Computed values

PET-OMAD-S (machine-learned potential) gives Mg3ZnSTe3 (R3m) an arithmetic mean of the Voigt and Reuss shear moduli of 14.74 GPa, a polycrystalline Young's modulus (Hill) of 39.59 GPa, a C11 of 65.84 GPa, a C12 of 34.95 GPa, a C13 of 27.35 GPa and a C33 of 67.24 GPa.
PET-OMAD-S (machine-learned potential) gives CdTa3 (#65) an arithmetic mean of the Voigt and Reuss shear moduli of 45.28 GPa, a polycrystalline Young's modulus (Hill) of 123.4 GPa, a Poisson's ratio (Voigt–Reuss–Hill average) of 0.363, a polycrystalline longitudinal elastic wave velocity v_l of 3.740 km/s, an isotropic aggregate V_S of 1.734 km/s and a Debye temperature derived from elastic moduli of 221.6 K.
PBEsol predicts that AgEuTeF (#129) has an arithmetic mean of the Voigt and Reuss shear moduli of 23.73 GPa, a polycrystalline Young's modulus (Hill) of 62.45 GPa, a C11 of 94.91 GPa, a C12 of 39.48 GPa, a C13 of 45.40 GPa and a C33 of 64.77 GPa.
PET-OMAD-S (machine-learned potential) gives Al2Se2Te (#109) an arithmetic mean of the Voigt and Reuss shear moduli of 17.30 GPa, a polycrystalline Young's modulus (Hill) of 41.91 GPa, a C11 of 61.42 GPa, a C12 of 5.68 GPa, a C13 of 12.03 GPa and a C33 of 38.16 GPa.
PBEsol gives Sn2GeSi7 (#44) an arithmetic mean of the Voigt and Reuss shear moduli of 47.07 GPa, a polycrystalline Young's modulus (Hill) of 117.3 GPa, a Poisson's ratio (Voigt–Reuss–Hill average) of 0.246, an empirically estimated Vickers hardness of 7.108 GPa, a polycrystalline longitudinal elastic wave velocity v_l of 6.153 km/s and an isotropic aggregate V_S of 3.573 km/s.
SevenNet-l3i5 (machine-learned potential) gives InCuPdHf (#216) an arithmetic mean of the Voigt and Reuss shear moduli of 27.48 GPa, a polycrystalline Young's modulus (Hill) of 77.06 GPa, a C11 of 150.2 GPa, a C12 of 121.5 GPa, a C44 of 42.38 GPa and a Poisson's ratio (Voigt–Reuss–Hill average) of 0.402.
r2SCAN gives GeO2 (#40) an arithmetic mean of the Voigt and Reuss shear moduli of 21.88 GPa, a polycrystalline Young's modulus (Hill) of 53.15 GPa, a Poisson's ratio (Voigt–Reuss–Hill average) of 0.215, a polycrystalline longitudinal elastic wave velocity v_l of 4.123 km/s and an isotropic aggregate V_S of 2.485 km/s. In the lab, GeO2 (amorphous) shows a Poisson's ratio of 0.21 and a longitudinal speed of sound of 3.61 km/s (290 K). In the lab, GeO2 (amorphous, glass) shows a Young's modulus of 43.3 GPa. In the lab, GeO2 (rutile, P42/mnm) shows a shear modulus of 150.9 GPa (293 K, Hill average of single-crystal elastic constants, ultrasonic pulse) and a transverse speed of sound of 4.9 km/s (298 K).
PET-OMat-S (machine-learned potential) gives AlB4As5 (#160) an arithmetic mean of the Voigt and Reuss shear moduli of 78.91 GPa, a polycrystalline Young's modulus (Hill) of 188.9 GPa, a C11 of 203.1 GPa, a C12 of 34.45 GPa, a C13 of 53.25 GPa and a C33 of 257.9 GPa.
rigid-ion Morse (force field) predicts that Sn3Ba2O8 (#12) has an arithmetic mean of the Voigt and Reuss shear moduli of 33.96 GPa, a polycrystalline Young's modulus (Hill) of 90.43 GPa, a Poisson's ratio (Voigt–Reuss–Hill average) of 0.331, a polycrystalline longitudinal elastic wave velocity v_l of 4.766 km/s, an isotropic aggregate V_S of 2.394 km/s and a Debye temperature derived from elastic moduli of 314.9 K.
PBEsol predicts that In2Al2PAsSb2 (#8) has an arithmetic mean of the Voigt and Reuss shear moduli of 27.93 GPa, a polycrystalline Young's modulus (Hill) of 71.83 GPa, a highest zone-center phonon frequency of the computed cell of 347.9 cm⁻¹, an In4PAsSb2–Al4PAsSb2 mixing energy (Cm endmembers as reference) of 9.621 meV/atom, a Poisson's ratio (Voigt–Reuss–Hill average) of 0.286 and an empirically estimated Vickers hardness of 4.218 GPa.
PET-OMAD-S (machine-learned potential) gives PdTi5 (#65) an arithmetic mean of the Voigt and Reuss shear moduli of 22.29 GPa, a polycrystalline Young's modulus (Hill) of 62.81 GPa, a Poisson's ratio (Voigt–Reuss–Hill average) of 0.409, a polycrystalline longitudinal elastic wave velocity v_l of 4.910 km/s, an isotropic aggregate V_S of 1.928 km/s and a Debye temperature derived from elastic moduli of 258.4 K.
PBEsol predicts that Al2B4N3P3 (#21) has an arithmetic mean of the Voigt and Reuss shear moduli of 113.4 GPa, a polycrystalline Young's modulus (Hill) of 282.9 GPa, a Poisson's ratio (Voigt–Reuss–Hill average) of 0.247, a polycrystalline longitudinal elastic wave velocity v_l of 10.31 km/s and an isotropic aggregate V_S of 5.980 km/s.
PET-MAD-S 1.6 (machine-learned potential) gives ZnMg3Na2K2P4 (#42) an arithmetic mean of the Voigt and Reuss shear moduli of 19.08 GPa, a polycrystalline Young's modulus (Hill) of 47.82 GPa, a highest zone-center phonon frequency of the computed cell of 358.5 cm⁻¹, a KNaMg2P2–KNaZn2P2 mixing energy (P4mm endmembers as reference) of -0.168 meV/atom, a Poisson's ratio (Voigt–Reuss–Hill average) of 0.253 and a polycrystalline longitudinal elastic wave velocity v_l of 4.945 km/s.
EAM (force field) predicts that NiPtCo2Fe2 (#123) has an arithmetic mean of the Voigt and Reuss shear moduli of 66.03 GPa, a polycrystalline Young's modulus (Hill) of 177.8 GPa, a C11 of 229.1 GPa, a C12 of 184.2 GPa, a C13 of 172.5 GPa and a C33 of 225.9 GPa.
MACE-MPA-0 (machine-learned potential) gives LaBiTiAlO6 (R3) an arithmetic mean of the Voigt and Reuss shear moduli of 50.97 GPa, a polycrystalline Young's modulus (Hill) of 137.6 GPa, a C11 of 226.9 GPa, a C12 of 141.3 GPa, a C13 of 103.8 GPa and a C33 of 225.1 GPa.
PBEsol predicts that ScRbSbH (#156) has an arithmetic mean of the Voigt and Reuss shear moduli of 7.23 GPa, a polycrystalline Young's modulus (Hill) of 19.38 GPa, a C11 of 40.02 GPa, a C12 of 25.61 GPa and a C13 of 14.54 GPa.
EAM (force field) gives TiZr2Mg (#123) an arithmetic mean of the Voigt and Reuss shear moduli of 32.83 GPa, a polycrystalline Young's modulus (Hill) of 88.93 GPa, a C11 of 167.6 GPa, a C12 of 54.20 GPa, a C13 of 87.33 GPa and a C33 of 124.5 GPa.
GFN1-xTB (tight binding) gives GaAl4P5 (I-4) an arithmetic mean of the Voigt and Reuss shear moduli of 36.21 GPa, a polycrystalline Young's modulus (Hill) of 91.42 GPa, a C11 of 105.5 GPa, a C12 of 39.94 GPa, a C13 of 47.10 GPa and a C33 of 97.24 GPa.
PET-MAD-S 1.6 (machine-learned potential) gives Ca4SeS2Te (Pmmm) an arithmetic mean of the Voigt and Reuss shear moduli of 34.73 GPa, a polycrystalline Young's modulus (Hill) of 84.78 GPa, a Poisson's ratio (Voigt–Reuss–Hill average) of 0.221, a polycrystalline longitudinal elastic wave velocity v_l of 5.333 km/s, an isotropic aggregate V_S of 3.193 km/s and a Debye temperature derived from elastic moduli of 353.9 K.
PET-OMat-S (machine-learned potential) gives Ca4N2HI (#166) an arithmetic mean of the Voigt and Reuss shear moduli of 31.75 GPa, a polycrystalline Young's modulus (Hill) of 78.56 GPa, a C11 of 121.6 GPa, a C12 of 34.28 GPa, a C13 of 19.18 GPa and a C33 of 75.95 GPa.
Stillinger-Weber (force field) gives Cd4S3Te (#156) an arithmetic mean of the Voigt and Reuss shear moduli of 32.95 GPa, a polycrystalline Young's modulus (Hill) of 82.71 GPa, a C11 of 101.0 GPa, a C12 of 35.19 GPa, a C13 of 31.65 GPa and a C33 of 107.5 GPa.
rev-vdW-DF2 gives SnAl2ZnO6 (#164) an arithmetic mean of the Voigt and Reuss shear moduli of 54.94 GPa, a polycrystalline Young's modulus (Hill) of 136.9 GPa, a C11 of 283.6 GPa, a C12 of 109.2 GPa, a C13 of 52.30 GPa and a C33 of 63.07 GPa.
SevenNet-l3i5 (machine-learned potential) predicts that Ba4SbTe2Cl (I4/mmm) has an arithmetic mean of the Voigt and Reuss shear moduli of 9.61 GPa, a polycrystalline Young's modulus (Hill) of 25.78 GPa, a C11 of 59.15 GPa, a C12 of 11.08 GPa, a C13 of 13.10 GPa and a C33 of 51.68 GPa.
SevenNet-0 (machine-learned potential) gives HgMgO2 (#166) an arithmetic mean of the Voigt and Reuss shear moduli of 24.84 GPa, a polycrystalline Young's modulus (Hill) of 68.72 GPa, a C11 of 135.9 GPa, a C12 of 45.62 GPa, a C13 of 53.59 GPa and a C33 of 401.6 GPa.